Calculated properties

| Formula | Symmetry | Case | Theory | Remark | Result |
|---|---|---|---|---|---|
| Nb$_{3}$O$_{6}$Ti | R$\bar{3}$, rhombohedral | - | r2SCAN | - | volume 13.1 Å³/atom |
| LaAuAl | Pnma | (001) surface, ending in La over AuAl | r2SCAN | - | outward relaxation of surface La atoms relative to the slab center -0.34 Å |
| ZB InP | - | substitutional Be impurity at the In site paired with a substitutional Zn impurity at the In site | HSE06 | the host may rearrange around Be_In–Zn_In(0) | binding energy (positive = bound) for Be$_\text{In}$ (q = -1) + Zn$_\text{In}$ (q = -1) + 2 h⁺ ⇌ (Be$_\text{In}$–Zn$_\text{In}$) (q = 0) 0.46 eV |
| Mg$_{2}$Na$_{14}$Te$_{9}$ | P$\bar{3}$, trigonal | H interstitial defect | HSE06 | - | trap level E$_{t}$ − E$_{v}$ (+/-) 1.78 eV; trap depth E$_{c}$ − E$_{t}$ (+/-) 1.25 eV |
| KO$_{2}$Sc (0001) | R$\bar{3}$m, rhombohedral | a half layer of K termination above O, from the bulk band edges | HSE06 | The ionisation energy lies outside the usual range, so it may be wrong; The electron affinity lies outside the usual range, so it may be wrong | electron affinity χ -3.73 eV |
| PtS$_{6}$Ta$_{2}$ (40$\bar{1}$) | C2/m, monoclinic | S termination above S, Ta, S and Pt | r²SCAN+rVV10 | - | isotropic surface stress f (tensile positive) 0.5 N/m |
| PdTa$_{2}$Te$_{7}$ | C2/m, monoclinic | - | r²SCAN+rVV10 | - | exfoliation energy 23.3 meV Å⁻²; layer exfoliation energy (ΔE$_{exf}$) 89 meV per atom; N(E$_{F}$) of the monolayer 0.14 per eV per atom; band overlap energy of an isolated layer 0.03 eV; single-layer work function Φ 4.68 eV |
| Ga$_{2}$O$_{3}$ | Pbcn, orthorhombic | Li interstitial defect, in the growth that favours it most | r²SCAN with HSE06 band edges | - | formation energy at the VBM for charge state +1 0.98 eV; formation energy at the VBM for charge state 0 5.26 eV |
| Hg$_{4}$MgTe$_{5}$ (001) | I$\bar{4}$m2, tetragonal | a half layer of Hg termination above Te and Mg, from the bulk band edges | r²SCAN+rVV10 | - | electron affinity χ 5.07 eV |
| Ge$_{2}$Se$_{3}$ (01$\bar{1}$11) | R$\bar{3}$m, rhombohedral | Se termination above Ge | r²SCAN+rVV10 | - | outward relaxation of surface Se atoms relative to the slab center -0.08 Å |
| O$_{2}$Zr | Pca2$_{1}$, orthorhombic | Co interstitial defect | HSE06 | - | photoluminescence linewidth at 300 K for recombination of a conduction-band electron with the defect in charge state +2 0.74 eV |
| BiCa$_{2}$O$_{4}$ (111) | Fd$\bar{3}$m, cubic | 2.5 O (out of 4 O) termination above 3 Ca, from the bulk band edges | r2SCAN | - | ionization potential (IP) 6.25 eV |
| Cs$_{4}$O$_{4}$Pb (100) | P2$_{1}$/c, monoclinic | CsO termination above Cs | r²SCAN+rVV10 | - | outward relaxation of surface O atoms relative to the slab center -0.08 Å; outward relaxation of surface Cs atoms relative to the slab center 0.14 Å |
| layered perovskite Ca$_{3}$O$_{7}$Ti$_{2}$ | - | Ti interstitial, in the growth that favours it most | r²SCAN with HSE06 band edges | further charges may be stable | formation energy for E$_{F}$ in the middle of the band gap -4.59 eV |
| LaO$_{4}$V | P2$_{1}$/c, monoclinic | substitutional F impurity at the O site, site 4e at 0.39 0.22 0.12, in the growth that favours it most | r²SCAN with HSE06 band edges | further charges may be stable | formation energy for E$_{F}$ in the middle of the band gap 0.04 eV |
| Al$_{2}$Y$_{3}$Zn$_{9}$ (100) | Immm, orthorhombic | Al2Y3Zn9 termination above Al2Y3Zn9 | r2SCAN | - | electron work function 4.14 eV |
| AlCuHg$_{2}$Te$_{4}$ | Pmn2$_{1}$, orthorhombic | substitutional Si impurity at the Al site | HSE06 | - | trap level E$_{t}$ − E$_{v}$ (+/0) 1.01 eV; trap depth E$_{c}$ − E$_{t}$ (+/0) 0.00 eV |
| β-N$_{4}$Si$_{3}$ | - | substitutional Hf impurity at the Si site paired with a Si-on-N antisite defect | r2SCAN | - | binding energy (positive = bound) for Hf$_\text{Si}$ (q = 0) + Si$_\text{N}$ (q = +1) ⇌ (Hf$_\text{Si}$–Si$_\text{N}$) (q = +1) -0.03 eV; binding energy (positive = bound) for Hf$_\text{Si}$ (q = 0) + Si$_\text{N}$ (q = 0) ⇌ (Hf$_\text{Si}$–Si$_\text{N}$) (q = 0) 0.50 eV; binding energy (positive = bound) for Hf$_\text{Si}$ (q = 0) + Si$_\text{N}$ (q = -1) ⇌ (Hf$_\text{Si}$–Si$_\text{N}$) (q = -1) -0.13 eV; binding energy (positive = bound) for Hf$_\text{Si}$ (q = -1) + Si$_\text{N}$ (q = -1) ⇌ (Hf$_\text{Si}$–Si$_\text{N}$) (q = -2) -0.02 eV |
| brannerite-type O$_{6}$V$_{2}$Zn | C2/m, monoclinic | vanadium interstitial | r²SCAN with HSE06 band edges | further charges may be stable | zero-phonon line for hole capture in charge state +3 1.94 eV; Franck-Condon shift d$_{FC}$ for capture of a hole by a center of charge +3 0.66 eV; mean phonon energy ħω for hole capture at q = +3 68 meV; lower bound to the Huang-Rhys S factor for hole capture at a centre in charge state +3 9.7; classical hole capture barrier from the configuration coordinate diagram (initial charge +3) 0.62 eV; luminescence peak if a centre of charge +3 captures a hole radiatively 1.28 eV |
| Nb$_{2}$NiO$_{6}$ | Pbcn, orthorhombic | - | r²SCAN+U | - | net magnetic moment μ 0.22 μ_B/atom |
| GaSe | R$\bar{3}$m, rhombohedral | - | HSE06 | - | computed E$_{g}$ (monolayer) 2.82 eV |
| Sr2OsH6 | Fm-3m | (111) surface, ending in Sr over 3 H | r2SCAN | - | outward relaxation of surface Sr atoms relative to the slab center -0.10 Å |
| BeF$_{4}$K$_{2}$ (100) | Pnma, orthorhombic | KF termination above K, from the bulk band edges | HSE06 | - | electron affinity χ -0.47 eV |
| Si-I | - | substitutional Al impurity paired with a substitutional Zn impurity | r2SCAN | - | binding energy (positive = bound) for Al$_\text{Si}$ (q = -1) + Zn$_\text{Si}$ (q = 0) ⇌ (Al$_\text{Si}$–Zn$_\text{Si}$) (q = -1) 0.70 eV |
| defect chalcopyrite CoGa$_{2}$S$_{4}$ (001) | - | a half layer of Ga termination above 2 S, from the bulk band edges | HSE06 | - | electron affinity χ 3.81 eV |
| cubic AsB | F$\bar{4}$3m, cubic | substitutional Si impurity at the B site paired with a substitutional Si impurity at the B site | HSE06 | - | total magnetisation (charge state +2) 0 μ_B; total magnetisation (charge state +1) 1 μ_B; total magnetisation (charge state 0) 0 μ_B |
| chalcopyrite AlGaN$_{2}$ | - | N-on-Ga antisite defect, in the growth that favours it most | r²SCAN with HSE06 band edges | further charges may be stable | formation energy at the VBM for charge state +2 6.19 eV; formation energy at the VBM for charge state +1 7.18 eV; formation energy at the VBM for charge state 0 9.36 eV; formation energy at the VBM for charge state -1 11.80 eV; formation energy at the VBM for charge state -2 15.75 eV; formation energy at the VBM for charge state -3 19.62 eV |
| Mn$_{0.733}$Ga$_{0.267}$Ni | Pm$\bar{3}$m, cubic | disordered solid solution | r2SCAN | The cell didn't keep the structure that is given, since it was strained by 5%, so its values are those of a distorted form | heat of formation -0.32 eV atom⁻¹ |
| OsSSb (100) | P2$_{1}$/c, monoclinic | S termination above Os | r2SCAN | - | computed surface band gap 0.00 eV |
| Al$_{2}$AsSb | I$\bar{4}$2d, tetragonal | substitutional Mg impurity at the Al site | r²SCAN+rVV10 with HSE06 band edges | - | trap level E$_{t}$ − E$_{v}$ (0/-) 0.04 eV; trap depth E$_{c}$ − E$_{t}$ (0/-) 1.79 eV |
| InRbS$_{2}$ (111) | C2/c, monoclinic | In termination above 2 Rb, from the bulk band edges | r²SCAN+rVV10 | - | ionization potential (IP) 4.97 eV |
| TeZn | F$\bar{4}$3m, cubic | Zn-on-Te antisite defect | HSE06 | - | trap level E$_{t}$ − E$_{v}$ (-/2-) 1.99 eV; trap depth E$_{c}$ − E$_{t}$ (-/2-) 0.33 eV |